| Formula | Space group | Method | Result |
|---|---|---|---|
| antiperovskite SnSc3C | - | DFT-LDA | density of states within about 0.4 eV of the Fermi energy 0.447 states/eV per atom |
| AlB2-type ScB2 | P6/mmm | DFT-LDA | density of states within about 0.4 eV of the Fermi energy 0.292 states/eV per atom |
| fluorite-type Al2Au | - | DFT (PBEsol) | density of states within about 0.4 eV of the Fermi energy 0.298 states/eV per atom; Drude ħω_p (rms average over x, y and z) 7.606 eV; ρ × λ (directional average) 10.15 10⁻¹⁶ Ω m² |
| Ru4YLaSi4 | Cmmm | LAK | density of states within about 0.4 eV of the Fermi energy 0.461 states/eV per atom |
| A15 GaNb3 | Pm-3n | DFT (PBEsol) | density of states within about 0.4 eV of the Fermi energy 1.271 states/eV per atom; maximum phonon frequency at Γ (simulation cell) 202.1 1/cm |